Calculated properties

| Crystal | System | Theory | ECN(Si) | Mean Si bond length [Å] | ECN(Hf) | Mean Hf bond length [Å] | ECN(Zr) | Mean Zr bond length [Å] |
|---|---|---|---|---|---|---|---|---|
| non-polar orthorhombic Hf0.75Zr0.25O2 (space group Pbcn) doped with 3.12 cat.% Si | fully relaxed Hf23Zr8SiO64 supercell, one special quasi-random structure | r2SCAN+rVV10 | 5.8 | 1.835 | 5.8 | 2.079 | 5.8 | 2.095 |